Relaxed structures from a DFT study of Ru on Si's site at the perfect 60° dislocation in Si (Fd-3m)

They can include metastable forms and reference structures, such as a clean host or a free molecule. Learned potentials proposed many of the starting structures, and made any amorphous part.

The defect in the dipole's cell (RuSi575), relaxed in r2SCAN:
576
Lattice="18.2425 -18.9558 -1.0481 21.6862 18.9558 0.6063 0 0 15.3992" pbc="T T T"
Si 23.826 -0.402 -0.186
Si 25.969 0.43 -0.206
Si 17.627 -2.761 -0.061
Si 19.821 -16.2 0.008
Si 22.107 -15.402 0.021
Si 22.26 -5.926 0.049
Si 15.478 -3.597 0.007
Si 22.107 -3.561 -0.036
Si 24.318 -2.739 -0.018
Si 15.48 -15.433 0.065
Si 15.635 -13.082 0.134
Si 22.273 -13.033 0.07
Si 17.841 -12.251 0.088
Si 24.547 -12.27 0.111
Si 17.889 -9.891 0.106
Si 24.594 -9.875 0.108
Si 20.1 -9.086 0.081
Si 13.5 -6.833 0.145
Si 20.048 -6.722 0.051
Si 26.844 -6.647 0.121
Si 15.641 -5.95 0.087
Si 29.113 -3.319 0.117
Si 11.299 -3.178 0.143
Si 13.54 -9.151 0.174
Si 26.85 -9.072 0.167
Si 29.1 -5.761 0.188
Si 11.34 -9.881 0.342
Si 31.543 -2.637 0.347
Si 10.892 -0.93 0.331
Si 32.227 -0.324 0.441
Si 9.127 -6.142 0.481
Si 38.794 -0.425 0.512
Si 34.502 0.397 0.516
Si 6.913 -6.784 0.603
Si 9.144 -3.856 0.587
Si 34.946 2.732 0.727
Si 4.989 -2.747 0.755
Si 30.794 3.842 0.893
Si 33.024 6.769 0.878
Si 5.434 -0.411 0.968
Si 7.709 0.31 1.037
Si 1.144 0.412 0.973
Si 30.809 6.127 1
Si 29.046 0.914 1.145
Si 8.4 2.62 1.132
Si 28.597 9.866 1.14
Si 28.639 3.162 1.337
Si 10.842 3.291 1.341
Si 10.841 5.745 1.295
Si 26.439 6.817 1.336
Si 13.087 9.065 1.313
Si 26.397 9.136 1.307
Si 24.301 13.067 1.348
Si 17.677 5.912 1.432
Si 24.298 5.932 1.392
Si 13.094 6.637 1.358
Si 19.889 6.709 1.43
Si 19.836 9.072 1.399
Si 15.343 9.863 1.372
Si 22.048 9.876 1.375
Si 22.095 12.236 1.394
Si 15.389 12.258 1.369
Si 17.663 13.019 1.411
Si 24.456 15.419 1.417
Si 15.623 2.725 1.495
Si 22.312 2.747 1.54
Si 17.831 3.546 1.514
Si 24.463 3.578 1.469
Si 17.831 15.387 1.465
Si 20.117 16.187 1.474
Si 13.976 -0.457 1.674
Si 20.542 -0.414 1.726
Si 27.186 -0.297 1.748
Si 16.115 0.388 1.663
Si 22.72 0.405 1.733
Si 18.756 -15.399 1.945
Si 18.758 -3.568 1.879
Si 25.546 -3.498 1.94
Si 14.377 -2.808 1.926
Si 20.943 -2.761 1.868
Si 16.519 -16.238 1.969
Si 18.928 -13.039 2.002
Si 21.167 -12.238 1.996
Si 21.219 -9.87 2.006
Si 16.795 -9.098 2.036
Si 23.457 -9.08 2.022
Si 16.737 -6.745 2.012
Si 23.421 -6.7 1.985
Si 18.922 -5.929 1.968
Si 25.655 -5.883 2.022
Si 12.364 -3.907 2.047
Si 27.786 -2.61 1.983
Si 14.575 -12.263 2.067
Si 14.611 -9.926 2.095
Si 27.974 -9.92 2.111
Si 30.23 -6.621 2.137
Si 12.435 -6.189 2.122
Si 32.519 -5.881 2.243
Si 10.236 -9.163 2.305
Si 32.641 -3.494 2.282
Si 34.987 -2.762 2.348
Si 31.168 0.711 2.264
Si 10.229 -6.863 2.366
Si 35.499 -0.43 2.437
Si 8.124 -2.951 2.547
Si 37.769 0.38 2.455
Si 5.864 -5.963 2.551
Si 5.937 -3.637 2.648
Si 33.954 3.613 2.669
Si 10.846 -0.898 2.776
Si 31.75 2.936 2.76
Si 34.055 5.944 2.774
Si 2.188 -0.398 2.898
Si 4.477 0.405 2.936
Si 8.568 -0.669 2.958
Si 4.952 2.743 2.994
Si 29.716 6.827 2.976
Si 29.698 9.13 3.036
Si 7.299 3.465 3.06
Si 7.42 5.856 3.093
Si 27.55 6.048 3.242
Si 9.708 6.6 3.197
Si 11.963 9.902 3.222
Si 25.308 9.936 3.225
Si 12.15 2.625 3.322
Si 14.286 5.878 3.305
Si 16.521 6.691 3.344
Si 23.192 6.725 3.316
Si 16.482 9.072 3.307
Si 23.137 9.081 3.293
Si 18.721 9.859 3.324
Si 18.772 12.227 3.334
Si 25.343 12.262 3.259
Si 21.013 13.028 3.329
Si 25.56 2.795 3.415
Si 14.396 3.495 3.383
Si 21.177 3.558 3.445
Si 27.647 3.722 3.37
Si 21.007 5.916 3.361
Si 21.189 15.388 3.389
Si 23.432 16.22 3.37
Si 12.69 0.306 3.502
Si 18.994 2.747 3.46
Si 17.223 -0.423 3.63
Si 19.387 0.4 3.622
Si 23.929 -0.391 3.682
Si 26.096 0.486 3.679
Si 22.112 -3.554 3.815
Si 17.636 -2.766 3.795
Si 24.328 -2.739 3.837
Si 19.821 -16.197 3.859
Si 15.464 -15.433 3.901
Si 22.103 -15.395 3.871
Si 22.272 -13.029 3.919
Si 17.839 -12.252 3.935
Si 20.101 -9.085 3.929
Si 20.051 -6.72 3.897
Si 15.64 -5.957 3.942
Si 22.264 -5.922 3.897
Si 15.489 -3.602 3.852
Si 11.221 -2.998 3.857
Si 15.629 -13.078 3.972
Si 24.545 -12.266 3.958
Si 17.889 -9.891 3.954
Si 24.593 -9.873 3.956
Si 26.849 -9.074 4.015
Si 13.512 -6.873 4.049
Si 26.839 -6.649 3.97
Si 29.091 -5.762 4.032
Si 29.083 -3.313 3.982
Si 13.543 -9.183 4.053
Si 11.337 -9.906 4.197
Si 31.506 -2.641 4.188
Si 32.056 -0.303 4.206
Si 9.136 -6.096 4.319
Si 34.401 0.408 4.325
Si 6.923 -6.757 4.445
Si 9.135 -3.798 4.411
Si 38.804 -0.431 4.366
Si 5.014 -2.748 4.621
Si 34.921 2.733 4.56
Si 33.014 6.742 4.737
Si 1.132 0.418 4.817
Si 30.801 3.782 4.77
Si 5.535 -0.423 4.858
Si 30.8 6.081 4.863
Si 7.879 0.289 4.976
Si 8.433 2.625 4.993
Si 28.6 9.891 4.984
Si 26.425 6.858 5.13
Si 26.394 9.169 5.127
Si 10.857 3.298 5.2
Si 10.848 5.748 5.15
Si 24.297 5.942 5.237
Si 13.098 6.636 5.211
Si 13.089 9.06 5.166
Si 15.344 9.86 5.224
Si 22.048 9.876 5.226
Si 22.097 12.237 5.246
Si 15.392 12.252 5.223
Si 24.307 13.063 5.209
Si 15.612 2.726 5.342
Si 28.716 2.983 5.325
Si 24.45 3.588 5.326
Si 17.674 5.908 5.283
Si 19.887 6.706 5.283
Si 19.836 9.071 5.252
Si 17.665 13.015 5.262
Si 17.835 15.38 5.313
Si 24.471 15.418 5.281
Si 20.116 16.184 5.323
Si 22.303 2.754 5.383
Si 17.828 3.54 5.365
Si 13.844 -0.502 5.497
Si 16.01 0.377 5.497
Si 22.716 0.411 5.548
Si 20.552 -0.414 5.557
Si 18.761 -3.571 5.734
Si 20.945 -2.761 5.718
Si 27.248 -0.321 5.679
Si 16.504 -16.234 5.811
Si 18.748 -15.403 5.793
Si 21.164 -12.241 5.847
Si 23.417 -6.705 5.836
Si 18.93 -5.93 5.818
Si 12.292 -3.738 5.81
Si 25.542 -3.509 5.798
Si 14.379 -2.811 5.763
Si 18.924 -13.042 5.852
Si 14.592 -12.276 5.922
Si 21.216 -9.872 5.856
Si 16.8 -9.096 5.887
Si 23.455 -9.085 5.873
Si 16.746 -6.741 5.862
Si 12.387 -6.064 5.939
Si 25.652 -5.891 5.877
Si 27.785 -2.638 5.87
Si 14.629 -9.95 5.955
Si 27.975 -9.915 5.961
Si 30.228 -6.612 5.985
Si 10.239 -9.145 6.145
Si 32.517 -5.87 6.088
Si 32.637 -3.479 6.123
Si 10.221 -6.843 6.206
Si 34.983 -2.757 6.187
Si 35.458 -0.419 6.247
Si 31.368 0.653 6.224
Si 37.747 0.384 6.285
Si 5.881 -5.958 6.407
Si 8.185 -2.95 6.42
Si 29.091 0.883 6.41
Si 5.982 -3.628 6.513
Si 33.998 3.621 6.534
Si 31.812 2.935 6.634
Si 34.072 5.948 6.63
Si 2.168 -0.394 6.728
Si 4.438 0.417 6.746
Si 4.951 2.748 6.835
Si 29.707 6.847 6.815
Si 8.769 -0.726 6.916
Si 7.299 3.48 6.9
Si 7.419 5.867 6.938
Si 29.701 9.148 6.877
Si 9.708 6.607 7.045
Si 27.572 3.893 7.133
Si 27.502 6.175 7.058
Si 23.142 9.084 7.144
Si 11.963 9.909 7.069
Si 25.326 9.911 7.085
Si 25.361 12.248 7.115
Si 12.152 2.594 7.181
Si 14.393 3.485 7.238
Si 14.283 5.871 7.159
Si 21.015 5.915 7.213
Si 16.517 6.687 7.195
Si 23.2 6.73 7.167
Si 16.479 9.067 7.159
Si 18.717 9.856 7.175
Si 18.768 12.225 7.186
Si 21.007 13.025 7.18
Si 21.179 15.385 7.238
Si 23.416 16.224 7.214
Si 18.997 2.747 7.311
Si 25.56 2.793 7.252
Si 21.181 3.554 7.299
Si 17.221 -0.419 7.445
Si 12.753 0.279 7.426
Si 23.823 -0.401 7.516
Si 19.397 0.4 7.453
Si 25.963 0.443 7.506
Si 17.626 -2.761 7.638
Si 19.821 -16.201 7.708
Si 22.107 -15.402 7.721
Si 20.048 -6.722 7.749
Si 22.26 -5.925 7.748
Si 15.477 -3.597 7.706
Si 22.104 -3.561 7.667
Si 24.313 -2.737 7.683
Si 15.479 -15.433 7.764
Si 15.635 -13.082 7.833
Si 22.273 -13.033 7.77
Si 17.841 -12.251 7.787
Si 24.547 -12.27 7.811
Si 17.889 -9.891 7.805
Si 24.595 -9.875 7.808
Si 20.101 -9.085 7.781
Si 13.499 -6.833 7.844
Si 26.845 -6.647 7.823
Si 15.641 -5.95 7.786
Si 11.299 -3.178 7.842
Si 13.539 -9.152 7.874
Si 26.85 -9.072 7.867
Si 29.099 -5.758 7.887
Si 29.104 -3.312 7.872
Si 11.339 -9.883 8.041
Si 10.892 -0.93 8.03
Si 31.538 -2.638 8.052
Si 32.225 -0.327 8.146
Si 9.127 -6.142 8.181
Si 38.792 -0.426 8.21
Si 34.5 0.396 8.216
Si 6.913 -6.783 8.303
Si 9.143 -3.856 8.286
Si 34.946 2.731 8.427
Si 4.989 -2.747 8.455
Si 30.792 3.838 8.593
Si 33.023 6.767 8.578
Si 5.434 -0.411 8.668
Si 7.709 0.31 8.738
Si 1.143 0.412 8.672
Si 30.808 6.124 8.7
Si 8.4 2.62 8.832
Si 28.597 9.866 8.84
Si 29.038 0.91 8.856
Si 28.636 3.16 9.036
Si 10.842 3.291 9.041
Si 10.841 5.745 8.996
Si 26.438 6.818 9.035
Si 13.085 9.066 9.016
Si 26.397 9.137 9.007
Si 24.301 13.067 9.048
Si 17.677 5.912 9.132
Si 24.296 5.936 9.093
Si 13.094 6.638 9.06
Si 19.889 6.708 9.13
Si 19.836 9.072 9.1
Si 15.342 9.863 9.073
Si 22.048 9.876 9.075
Si 22.095 12.236 9.094
Si 15.386 12.258 9.072
Si 17.661 13.02 9.112
Si 24.456 15.419 9.117
Si 15.623 2.725 9.195
Si 22.31 2.748 9.24
Si 17.831 3.546 9.214
Si 24.46 3.583 9.171
Si 17.824 15.388 9.162
Si 20.113 16.187 9.175
Si 13.976 -0.457 9.374
Si 20.539 -0.412 9.425
Si 16.114 0.388 9.363
Si 22.716 0.406 9.433
Si 27.182 -0.316 9.453
Si 18.756 -15.399 9.644
Si 18.754 -3.568 9.579
Si 25.541 -3.498 9.645
Si 14.376 -2.808 9.626
Si 20.939 -2.76 9.567
Si 16.52 -16.237 9.668
Si 18.929 -13.038 9.701
Si 21.168 -12.237 9.696
Si 21.219 -9.869 9.705
Si 16.795 -9.098 9.736
Si 23.457 -9.08 9.722
Si 16.738 -6.744 9.712
Si 23.419 -6.699 9.684
Si 18.922 -5.928 9.667
Si 25.654 -5.881 9.722
Si 12.364 -3.907 9.746
Si 14.575 -12.262 9.766
Si 14.611 -9.925 9.795
Si 27.974 -9.918 9.811
Si 30.22 -6.604 9.846
Si 12.435 -6.189 9.822
Si 27.806 -2.635 9.774
Si 32.513 -5.879 9.944
Si 10.236 -9.163 10.004
Si 32.621 -3.496 9.99
Si 31.169 0.708 9.97
Si 10.229 -6.863 10.066
Si 34.982 -2.759 10.051
Si 35.499 -0.43 10.138
Si 8.124 -2.951 10.246
Si 37.77 0.382 10.154
Si 5.864 -5.964 10.251
Si 5.938 -3.637 10.348
Si 33.955 3.613 10.369
Si 10.846 -0.898 10.476
Si 31.751 2.934 10.459
Si 34.055 5.943 10.474
Si 2.188 -0.398 10.597
Si 4.477 0.405 10.636
Si 8.568 -0.669 10.658
Si 4.952 2.743 10.693
Si 29.716 6.827 10.675
Si 29.697 9.13 10.736
Si 7.299 3.466 10.759
Si 7.42 5.858 10.792
Si 27.55 6.048 10.941
Si 9.709 6.601 10.897
Si 11.96 9.909 10.924
Si 25.308 9.935 10.925
Si 12.15 2.625 11.022
Si 14.286 5.878 11.005
Si 16.521 6.692 11.044
Si 23.191 6.726 11.017
Si 16.481 9.072 11.008
Si 23.137 9.081 10.993
Si 18.72 9.859 11.024
Si 18.771 12.227 11.034
Si 25.344 12.262 10.958
Si 21.012 13.027 11.03
Si 25.559 2.795 11.111
Si 14.397 3.495 11.084
Si 21.176 3.557 11.146
Si 27.646 3.723 11.069
Si 21.007 5.916 11.062
Si 21.187 15.388 11.088
Si 23.431 16.22 11.07
Si 12.69 0.306 11.202
Si 18.994 2.747 11.161
Si 17.222 -0.423 11.33
Si 19.386 0.4 11.322
Si 23.928 -0.388 11.38
Si 26.098 0.487 11.377
Si 22.105 -3.553 11.513
Si 17.635 -2.767 11.495
Si 24.322 -2.738 11.534
Si 19.821 -16.197 11.559
Si 15.466 -15.431 11.6
Si 22.104 -15.394 11.57
Si 22.272 -13.027 11.619
Si 17.84 -12.251 11.634
Si 20.101 -9.084 11.629
Si 20.051 -6.719 11.596
Si 15.64 -5.957 11.641
Si 22.265 -5.92 11.596
Si 15.488 -3.602 11.552
Si 11.221 -2.998 11.556
Si 15.63 -13.077 11.671
Si 24.546 -12.265 11.658
Si 17.889 -9.89 11.654
Si 24.592 -9.87 11.656
Si 26.849 -9.072 11.715
Si 13.512 -6.873 11.749
Si 26.835 -6.64 11.669
Si 29.076 -5.685 11.731
Ru 29.107 -3.322 11.671
Si 13.543 -9.183 11.753
Si 11.337 -9.906 11.897
Si 31.463 -2.646 11.898
Si 32.068 -0.316 11.907
Si 9.136 -6.097 12.018
Si 34.406 0.41 12.028
Si 6.923 -6.757 12.144
Si 9.136 -3.798 12.111
Si 38.804 -0.432 12.065
Si 5.014 -2.748 12.321
Si 34.924 2.735 12.261
Si 33.014 6.741 12.436
Si 1.132 0.418 12.516
Si 30.801 3.782 12.468
Si 5.535 -0.423 12.558
Si 30.8 6.081 12.562
Si 7.879 0.289 12.675
Si 8.433 2.626 12.693
Si 28.6 9.89 12.684
Si 10.848 5.75 12.85
Si 26.425 6.858 12.83
Si 26.394 9.168 12.827
Si 10.857 3.299 12.9
Si 24.298 5.94 12.937
Si 13.098 6.638 12.91
Si 13.088 9.064 12.865
Si 15.344 9.861 12.924
Si 22.048 9.876 12.926
Si 22.097 12.237 12.946
Si 15.388 12.253 12.923
Si 24.307 13.063 12.909
Si 15.612 2.725 13.042
Si 28.717 2.98 13.022
Si 24.451 3.584 13.025
Si 17.674 5.908 12.983
Si 19.887 6.706 12.983
Si 19.836 9.071 12.951
Si 17.662 13.013 12.962
Si 17.831 15.379 13.012
Si 24.471 15.418 12.98
Si 20.115 16.184 13.022
Si 22.302 2.753 13.084
Si 17.828 3.54 13.065
Si 13.844 -0.503 13.197
Si 16.01 0.377 13.198
Si 22.715 0.41 13.247
Si 20.552 -0.413 13.257
Si 18.761 -3.571 13.433
Si 20.944 -2.761 13.419
Si 27.259 -0.336 13.355
Si 16.505 -16.232 13.511
Si 18.749 -15.402 13.493
Si 21.164 -12.241 13.547
Si 23.414 -6.705 13.537
Si 18.93 -5.929 13.518
Si 12.292 -3.739 13.51
Si 25.538 -3.508 13.485
Si 14.379 -2.811 13.463
Si 27.822 -2.681 13.471
Si 18.924 -13.041 13.551
Si 14.593 -12.276 13.622
Si 21.216 -9.872 13.556
Si 16.801 -9.096 13.587
Si 23.455 -9.085 13.573
Si 16.746 -6.741 13.562
Si 12.387 -6.064 13.638
Si 25.65 -5.89 13.574
Si 14.629 -9.95 13.655
Si 27.976 -9.912 13.659
Si 30.224 -6.599 13.679
Si 10.239 -9.146 13.845
Si 32.515 -5.866 13.787
Si 32.64 -3.477 13.819
Si 10.221 -6.843 13.905
Si 34.991 -2.754 13.889
Si 35.464 -0.418 13.948
Si 31.373 0.655 13.917
Si 37.752 0.386 13.985
Si 5.881 -5.959 14.107
Si 8.186 -2.951 14.12
Si 29.091 0.878 14.099
Si 5.982 -3.628 14.212
Si 33.999 3.623 14.233
Si 31.813 2.936 14.333
Si 34.073 5.949 14.33
Si 2.167 -0.394 14.428
Si 4.438 0.417 14.446
Si 4.951 2.749 14.535
Si 29.707 6.848 14.514
Si 8.769 -0.726 14.616
Si 7.299 3.481 14.599
Si 7.419 5.868 14.637
Si 29.7 9.148 14.576
Si 9.709 6.608 14.745
Si 27.575 3.891 14.831
Si 27.502 6.173 14.757
Si 23.143 9.083 14.844
Si 11.963 9.913 14.766
Si 25.326 9.911 14.785
Si 25.362 12.248 14.814
Si 12.152 2.594 14.88
Si 25.565 2.786 14.947
Si 14.393 3.484 14.937
Si 14.283 5.87 14.857
Si 21.016 5.914 14.912
Si 16.517 6.687 14.894
Si 23.2 6.729 14.867
Si 16.479 9.067 14.857
Si 18.717 9.856 14.874
Si 18.769 12.224 14.884
Si 21.008 13.025 14.879
Si 21.18 15.385 14.936
Si 23.417 16.224 14.912
Si 18.997 2.747 15.011
Si 21.182 3.554 14.999
Si 17.221 -0.419 15.146
Si 12.753 0.279 15.125
Si 19.398 0.4 15.153
